Calculated properties

Crystal, Symmetry, System, Theory, Remark, Average Mg–C bond length over 4 bonds to the defect Mg [angstrom]
4H-SiC, P63mc, "Mg on Si's site next to Sc on Si's site, 4H polytype, charge -1, Cs symmetry", RPBE at r2SCAN's lattice, the ground state's spin is unsure, 2.076